{"formula": "Ag₂AuY₃", "sg": "P-3m1", "xc": "hybrid DFT (HSE06)", "calculated band gap [eV]": 0.00}
{"formula": "Na₂O₄Pd₃", "sg": "Immm", "case": "+1% strain applied along the [001] axis", "xc": "DD-RSH-CAM", "calculated band gap [eV]": 2.74}